DFT results

PBE+U gives CoV3ScO8 (No. 9) a total magnetic moment per atom of 0.08 μB/atom.
r2SCAN predicts that Fe5Pd2Pt2 (No. 12) has a total magnetic moment per atom of 1.88 μB/atom.
PBEsol+SOC gives MoCo4Nb (No. 12) a total magnetic moment per atom of 0.49 μB/atom.
SOGGA predicts that ZrMnLi2Se4 (No. 10) (spins alternating (010) planes) has a total magnetic moment per atom of 0.00 μB/atom.
PBEsol gives OsNaBr6 (No. 166) (at 1 GPa) a total magnetic moment per atom of 0.34 μB/atom.
As measured, unstrained MnGe (B20, P213) has a saturation moment per atom of 0.95 μB (in a saturating field, 5 K, approximate; field-induced technical saturation above about 13 T, helimagnet, magnetization curves). r2SCAN predicts that B20 MnGe (-1% biaxial strain in the (111) plane) has a total magnetic moment per atom of 1.23 μB/atom.
AM05 predicts that FeKSe2 (No. 15) (-0.75% biaxial strain in the (001) plane) has a total magnetic moment per atom of 0.00 μB/atom.
r2SCAN predicts that OsBaF6 (No. 166) (at 2.5 GPa) has a total magnetic moment per atom of 0.25 μB/atom.
HSE06 gives Ag3Co3Ru2 (No. 25) a total magnetic moment per atom of 1.27 μB/atom.
HSE06 gives CoNi7 (No. 166) a total magnetic moment per atom of 0.94 μB/atom.
PBEsol predicts that La4Ni3PdO10 (P-1) has a total magnetic moment per atom of 0.16 μB/atom.
r2SCAN predicts that Cr3Co (Pm-3n) has a total magnetic moment per atom of 0.65 μB/atom.
r²SCAN+rVV10 predicts that Zr2V2PtSe10 (P3m1) (on the lattice of Zr2Sn2PtSe10) has a total magnetic moment per atom of 0.15 μB/atom.
PBEsol predicts that GaAlAu10Eu2 (No. 115) (on the lattice of Ca2Au10AlGa) has a total magnetic moment per atom of 0.98 μB/atom.
HSE06 gives Ho2CN2O2 (No. 164) (at 5 GPa) a total magnetic moment per atom of 1.14 μB/atom.
HISS gives Fe2MoVAs4 (No. 6) a total magnetic moment per atom of 0.86 μB/atom.